Computed values

amorphous HfO2 slab, bare before 0.8 HBr per nm² were added, recoil ejection of OH from the surface, 8.44 eV of recoil energy imparted along the outward normal to the entire OH moiety, attached via 2 O–Hf bonds with its O lying 1.17 Å beneath the topmost atom, 1.19 nm² simulation cell, 0 K, single run / r2SCAN molecular dynamics (remark: a learned potential made the glass) / Ek of OH normal to the surface (t = 62.64 fs): 0.93 eV / Ek of OH normal to the surface (t = 79.29 fs): 0.69 eV